First-principles data

[r2SCAN+U] ZnW2O6 (210) [Pmn21]: adsorption energy of NH3 on a metal or metalloid ion = -1.72 eV
[hybrid DFT (HSE06)] 3R-LaCuO2: calculated least direct gap = 3.95 eV
[DFT (r2SCAN)] Sr3ZnGaAsO4 [P4/nmm]: density = 5.51 g/cm³, energy above competing phases = 20 meV/atom, cohesive energy = 4.63 eV/atom
[the study of a defect in DD-RSH-CAM (with r2SCAN+rVV10's lattice and size correction)] GeSeS [P21/c], S vacancy: defect's acceptor level by DD-RSH-CAM, above the valence-band top = 2.79 eV, defect's deepest level by DD-RSH-CAM, from the nearer band edge = 0.72 eV, anion vacancy's donor level below the conduction-band bottom, by DD-RSH-CAM = 2.82 eV
[r2SCAN+rVV10] Sr3Cd2As2S2 [R-3m]: magnetic moment = 0.00 μB per atom
[r2SCAN+rVV10] In5Bi3O (100) [I4/mcm]: surface energy = 0.47 J/m²
[DFT (r2SCAN)] TlGdW2O8 [I-4]: volume = 14.6 Å³ per atom
[r2SCAN, from the Fermi surface] ScZrN2 [R-3m]: mean plasma frequency = 6.46 eV
[r2SCAN+rVV10] CuHgInTe3 [Cm]: shear modulus = 18 GPa, Young's modulus = 48 GPa
[DFT (r2SCAN)] Ni2ZnSn2 [P-3m1]: formation energy = -0.16 eV per atom
[DFT (r2SCAN)] Mn2C [Pnnm]: magnetic moment = 1.77 μB per atom
[DFT (r2SCAN)] TiPtB [P-3m1]: formation energy = -0.87 eV per atom
[DFT (r2SCAN)] Cu2HfS3 [P31c]: volume = 17.9 Å³ per atom
[G0W0@r2SCAN] ordered Na0.5Li0.5GaTe2 [I-4], against: water: calculated band gap by G0W0 = 2.91 eV
[r2SCAN+rVV10] AcO [P-3m1]: volume = 23.9 Å³ per atom
[DFT (r2SCAN)] Y4Zr3N8 [P4132]: calculated band gap = 1.28 eV